Computed values

S₂SeSnTeTi, 2D sheet
functional: r²SCAN+D3(BJ)-ATM
remark: doubtful
vacuum work function: 5.67 eV

GeSb₄Se₈Sn [C2/m, #12], 2D sheet, 2-layer
functional: HSE06 hybrid DFT
IP: 5.45 eV

ordered CdTe₀.₂₅Se₀.₇₅ [P4̄3m, #215]
functional: bond-order (force field)
volume per atom: 29.1 A^3/atom

BiS₃Sb [R3m, #160], 2D sheet, 3-layer
functional: PBE+D3(BJ)
remark: doubtful
IP: 5.84 eV